Compound & System & Functional & Remark & Adsorbed-product state energy with respect to the isolated reactants [eV] \\
\hline
bare Ru(0001) & reaction HfCl4 → HfCl3* + Cl* at a full inhibitor layer of benzaldehyde (bound by benzaldehyde → C7H5O* + ½ H2; 2.5 per nm²), less one molecule per cell,, 1.57 nm² cell & optB88-vdW//r2SCAN+rVV10 & not checked against measurements; other bonds change too; the inhibitors move aside, over an unknown barrier & -1.78 \\